Simulation summary

| crystal | space group | case | method | remark | result |
|---|---|---|---|---|---|
| Sr/Sn co-doped zinc-blende GaN (4.17% Sr and 4.17% Sn, as fractions of cation sites) | - | zero pressure, one Ga$_{44}$Sr$_2$Sn$_2$N$_{48}$ SQS | r2SCAN meta-GGA | not checked against measurements | a-axis lattice constant 4.560 Å |
| Cl interstitial in 3:2:1 (In:Ga:Zn) amorphous In-Ga-Zn oxide | - | average over sites, Fermi energy at the conduction band bottom, with respect to ½Cl$_2$ | HISS | a learned potential made the glass; not checked against measurements | formation energy of the defect in the -1 charge state -1.12 eV |
| As-site-doped InAs (F-43m) with 2.8×10²⁰ P atoms per cm³ (1.56% of that sublattice) | - | periodically repeated neutral impurity, at the pure host's r2SCAN+rVV10 lattice constants, SOC not included | TASK on r2SCAN geometries | not checked against measurements | E$_V$(doped) − E$_V$(undoped) with the host cores aligned -0.006 eV; spectral weight retained by the valence band edge 100 %; P character of the VBM 0.9 %; E$_C$(doped) − E$_C$(undoped) with the host cores aligned 0.001 eV; spectral weight P$_{Km}$(k) of the conduction band edge state 100 %; atom-projected weight of P at the conduction band edge E$_C$ 0.8 % |
| splitting of Si(OH)$_2$F–CH$_3$ (a cluster mimicking low-k organosilica) at the Si–C bond by HF and H$_3$O⁺ acting together in water | - | 1 M pre-complexed etchant, +3 explicit H2O, associative route | r2SCAN-D4/SMD//B3LYP-D4 | this method missed its lab check | maximum Gibbs energy rise from the reactants or any minimum to a later transition state at 25 °C 135.9 kJ/mol; log₁₀(k$_{TST}$/s⁻¹) per bond (25 °C, [preassociated etchant] = 1 M) -11.0 |
| interstitial O near the interface of amorphous HfO2 on amorphous In2O3 | - | 2.9 Å into the amorphous In2O3 from interface 2, bonded to 1 Hf + 2 In at charge +1, bonded to 4 In at charge -2, Fermi level at the VBM of amorphous In2O3, against O2 molecules | HSE06 hybrid DFT | one site in one model; its depth differs with its charge; not checked against measurements | formation energy, charge state -1 3.37 eV |
| reaction Ir(MeCp)(cod)* → Ir(cyclo[C(CH2)CHCHCHCH])(cod)* + H* on Ir(111) precovered with 5.6 NH per nm² | - | 1.61 nm² cell, cod: 1,5-cyclooctadiene | harmonic transition-state theory on r2SCAN+rVV10//rev-vdW-DF2 | the same calculation in rev-vdW-DF2 missed its lab check on clean surfaces' barriers; the layer has a lower arrangement that the search missed; the barrier may be too high, as the path starts above the reactants' lowest state; the search may have missed a lower arrangement of the layer; any barrier to entering the layer is left out; may be too fast, as any rise to the separated fragments isn't counted | decadic logarithm of the reactive sticking coefficient at 300 °C in the absence of blocking by the layer -2.8 |
| BPSG (Si$_{28}$B$_6$P$_4$O$_{75}$ model, Si:B:P = 14:3:2) | - | reaction Si-O + CH3OH → Si-OCH3 + H-O of one molecule with one Si-O bond, scissile bond 1.66 Å, one site picked for a low-lying TS, Si reaction center bound to 4 O, departing O bound to 1 P and 1 Si at 123° from the scissile bond | r2SCAN+rVV10 | this method missed its lab check on reaction energies; the glass is a bond-switching model; other bonds change too; includes a lasting rearrangement of the glass | product-state energy with the free molecule plus empty glass as the zero of energy (negative = more stable) -0.65 eV |
| α-cristobalite SiO2(101) with 4.9 single silanols per nm² | - | band of the Hf-Cl stretch of Cl bonded to Hf (the higher in wavenumber of 2 such; one mode per cell) at the reacting site after the step Si-O-H* + HfCl4 → Si-O-HfCl3* + HCl (earlier: SiCl4 binds at O-H and loses Cl as HCl, then H2O replaces the grafted group's Cl with OH, releasing HCl (three times)), 1.6 nm² cell | r2SCAN+rVV10 | the product may have lower forms | d$_{avg}$ of the bonds involved in the stretching mode 2.330 Å; Cartesian force constant of the bonded pair projected onto the bond axis 13.8 eV/Å² |
| gaseous PH2(OH) | - | name: hydroxyphosphine | binary-encounter-Bethe (BEB) theory on G0W0 levels//ωB97X-D3(BJ) | not checked against measurements | energy of the electron-impact ionisation cross-section maximum 73 eV |
| amorphous In-Ga-Zn-O (In:Ga:Zn = 2:3:1) | - | O atom (bonded to 3 In and 1 Ga at 1.91 to 2.44 Å), defect-free, melt-quenched sample 8 | r2SCAN meta-GGA | such values missed their lab check; a learned potential made the glass | NQCC C_Q for ¹⁷O 3.07 MHz; quadrupole asymmetry parameter η 0.35 |
| Aurivillius-phase strontium bismuth tantalate | Cmc2$_1$ | Ir substitutional on Sr | r2SCAN with HSE06 band edges | a further charge may be stable | upper limit of the stable charge-state range 3 e; lowest thermodynamically stable charge state -1 e |
| In-Zn-O in the amorphous phase (In:Zn at. ratio 5:1) | - | O atom (bonded to 3 In and 1 Zn; 2.96 Å from the defect) at two interstitial H from a split H2 (charge 0; as one H on metal and a hydroxyl; the metals nearest to either H are In at 1.8 Å, Zn at 2.3 Å, Zn at 2.4 Å, In at 2.8 Å and In at 2.8 Å) | r2SCAN meta-GGA | such values missed their lab check; a learned potential made the glass | NQCC C_Q for ¹⁷O 2.45 MHz; quadrupole asymmetry parameter η 0.84 |
| gas-phase dissociative electron attachment e⁻ + SbMe2(tBu) → SbMe2⁻ + tBu | - | - | CCSD(T)//ωB97X-D3(BJ) | not checked against measurements | thermodynamic energy threshold E$_{thr}$ at 0 K 1.32 eV |
| clean AlSb (110) | - | reaction Si2H6(g) → SiH3* + SiH3* (dissociative adsorption; SiH3 goes to the Sb atom and SiH3 to the Al atom) at two bonded surface atoms (bare Al and bare Sb), A = 1.61 nm² per surface cell | r2SCAN+rVV10 | - | Bader atomic charge Q(Sb) of the reacting atom in the transition-state structure -1.48 e; Bader atomic charge Q(Al) of the reacting atom in the transition-state structure 1.89 e |
| polar orthorhombic (Pca21) Hf0.5Zr0.5O2 with Ca on 3.12% of the cation sites and W on 3.12% of the cation sites | - | stress-free, one quasi-random Hf15Zr15CaWO64 cell, single domain, axis 1 the long one and 3 along the polarization as counted from fluorite | HSE06 hybrid DFT | not checked against measurements | piezo coefficient d33 -1.8 pm/V; piezo coefficient d31 -7.3 pm/V; piezo coefficient d32 -1.7 pm/V; piezo coefficient d15 -5.2 pm/V; piezo coefficient d24 6.2 pm/V; effective piezoelectric coefficient d33,f of a clamped film along c -3.98 pm/V |
| tetragonal P4mm PbZr$_{0.5}$Ti$_{0.5}$O$_3$(001) ferroelectric capacitor with Ir(001) electrodes under short-circuit boundary conditions | - | 16 cation planes thick, ending in (Zr,Ti)O2 below and PbO above, ordered alloy, fcc Ir strained to fit the film, abrupt single-domain model | RPBE on r2SCAN+rVV10 geometries | not checked against measurements; a band edge is near the Fermi level in r2SCAN+rVV10, so carriers may spill into the film | ΔΦ$_{Bn}$ (mean of top and bottom interfaces, up minus down polarization) 0.42 eV |
| Co(0001) (clean surface) | - | C atom (bonded to 3 H and C) of intact adsorbed butanal, at a coverage of 1.19/nm² | PBEsol ΔSCF on r2SCAN+rVV10 geometries | not checked against measurements; the hole is probably overscreened in this small cell; a charge-transfer final state, so the main line may lie higher | core-level C 1s binding-energy shift (relative to C bonded to 3 H and C in gaseous butanal, after adding the adsorbate-free surface's work function) -0.35 eV |
| hydroxylated hexagonal La$_2$O$_3$(0001) surface at a coverage of 10.0 OH nm⁻² | - | surface O atom (bonded to H and 2 La; accepting an H bond from N; 0.1 Å above the adsorbate-free surface's top heavy atom) beside intact adsorbed aniline, at a coverage of 0.83/nm² | HSE06 ΔSCF on r2SCAN+rVV10 geometries | its lab check passed, but had no case like this; one of several forms of this termination; the surface is metastable, as it has a lower form; the substrate's O line converged slowly; a bond of the surface opens; a little less sure, as it converged slowly | ΔBE(O 1s) vs. the substrate peak 2.51 eV |
| otherwise clean Si(111)-2×2 with adatoms | - | reaction I* + H* → HI(g) (recombinative desorption) at an adatom and the nearest rest atom (Si-I and Si-H), 1.54 nm² cell | r2SCAN+rVV10 | this method missed its lab check on barriers; no saddle was found | forward activation energy 2.73 eV |
| P42/nmc tetragonal modification of Hf$_{0.5}$Zr$_{0.5}$O$_2$ | - | +3% biaxial strain relative to the polar phase's (101) plane, lowest-energy orientation for this phase, one Hf$_{16}$Zr$_{16}$O$_{64}$ SQS cell | DFT (PBEsol) | the same calculation in r2SCAN+rVV10 missed its lab check; the tetragonal cell is distorted, and is tetragonal only on average | relative energy (polar Pca2_1 film = 0) 6.7 meV per formula unit |
| monoclinic hafnia | P2$_1$/c | Ca substitutional on Hf complexed with a Nb substitutional on Hf, charge -2, spin 1/2, about C1 symmetry, nucleus: O with 1 Nb at 2.03 Å and 2 Hf at 2.06 to 2.11 Å, 2.03 Å from the atom with the most spin | HSE06 hybrid DFT | the sign means little, as η is near 1 | quadrupolar coupling constant χ of oxygen-17 1.63 MHz; η 0.97 |
| ZrO$_2$ (zirconium dioxide) | Pca2$_1$ | polar orthorhombic, axes b < c < a, uniaxial tension along [100], other stresses relaxed | r2SCAN meta-GGA | - | true tensile stress at 5.6% strain 9.25 GPa; true tensile stress at 6.2% strain -1.59 GPa; true tensile stress at 7.5% strain -0.56 GPa |
| gas-phase ion-pair formation e⁻ + Ti(NH2)2(NMe2) → Ti(NH2)2⁻ + NMe2⁺ (rearranged) + e⁻ | - | - | B2GP-PLYP-D3(BJ)//ωB97X-D3(BJ) | not checked against measurements; spin-contaminated | thermodynamic energy threshold E$_{thr}$ at 0 K 9.10 eV |
| the reaction SiH3N(CH3)2* → N(CH3)2* + SiH3* on Ni/Si-terminated NiSi(111) precovered with 1.3 iPr-amd per nm² | - | 1.54 nm² cell, iPr-amd: N,N'-diisopropylacetamidinate | RPBE//rev-vdW-DF2 | an adsorbed state may be short-lived; only an estimate, as no saddle converged; the reactant is unbound in this method, so this means little | E$_a$ from the adsorbed reactant 0.21 eV |